{"compound": "ordered Ba0.5Sr0.5I0.5Cl1.5", "space_group": "R3m", "method": "GGA-PBEsol", "average electron effective mass [mₑ]": 0.36}